When the cobalt nickel boride CoNiB2 (C2/m, no. 12) is calculated with PW91, the DOS near E_F (about ±0.2 eV) is 0.479 states/eV per atom.
When the tin zinc telluride SnZnTe2 (R3m, no. 160) is calculated with rev-vdW-DF2 (remark: doubtful: the gap is so narrow that the bands may be inverted), the conduction-band effective mass is 0.31 mₑ.
When intermetallic CoPd(001) surface (C2/m, no. 12) (8.7 Å thick film) is calculated with DFT (r2SCAN), the total magnetic moment per atom is 1.19 μ_B/atom.
We ran DFT-PBEsol on ordered Ge0.25Si0.75(100) surface (C2, no. 5) (6.8 Å slab, dangling bonds saturated with H) and found that its computed direct band gap is 1.076 eV.
When Cu(110) surface (Fm-3m, no. 225) (8.9 Å thick film) is calculated with DFT-PBEsol, the surface energy per unit area is 1.87 J/m2. Experimentally, Cu (Fm-3m) has a mean surface energy of 1.65 J/m² (solid-vapour).
When the (11-20) surface of cadmium mercury zinc sulfide CdHgZn3S5 (R3m, no. 160) (7.8 Å thick film) is calculated with DFT (r2SCAN), the electron affinity is 4.13 eV.
We ran DFT-PBEsol on TaSiC2(11-20) surface (R3m, no. 160) (6.4 Å thick film) and found that its nearest-neighbor distance averaged over all atoms is 1.884 Å, its vertical distance between the film's topmost and bottommost nuclei is 4.861 Å and its minimum interatomic distance is 1.794 Å.
We ran DFT-PBEsol on a neutral missing Zr atom in a sheet of zirconium sulfide ZrS2 (36-atom host supercell) and found that its ionization potential is 6.32 eV.
When Cd3Nb2SbP3 (R3m, no. 160) is calculated with PET-OMAD-S (machine-learned potential), the formation enthalpy is -0.02 eV atom⁻¹.
We ran DFT-PBE on the (11-20) surface of barium lead sulfide BaPbS2 (R-3m, no. 166) (4.3 Å thick film) (remark: doubtful: it includes the strain energy of another functional's geometry) and found that its surface energy per unit area is 0.35 J/m2.
When AlGa2P2As(11-20) surface (P3m1, no. 156) (7.8 Å thick film) is calculated with PBE0@PBE, the ionization potential is 6.13 eV.
When a neutral interstitial N atom in gold antimonide Au5Sb (R32, no. 155) (24-atom simulation cell, Au-rich chemical potentials) is calculated with r²SCAN+D4 (remark: doubtful: it includes the strain energy of another functional's geometry), the E_f is 3.01 eV.